Computed values

crystal, system, theory, remark, forward Arrhenius activation energy at 250 °C [eV], common logarithm of the forward-reaction rate coefficient in s⁻¹ at 250 °C, "decadic logarithm of the reverse reaction rate constant, k in s⁻¹, at 250 °C"
a-Al2O3 (7.2 OH/nm²), "reaction CH3S* + H* → MeSH at a full inhibitor layer of methanethiol (bound by MeSH + OH* → CH3S* + H2O; 4.5 per nm²), 1.11 nm² of surface per supercell", transition-state theory on ωB97M-V//r2SCAN+rVV10, r2SCAN+rVV10 missed its lab check on layers' densities and losses; an unconfirmed saddle; one patch of a glass that a learned potential made; the slab has a lower form; with estimated vibrations, 1.11, 2.8, 10.0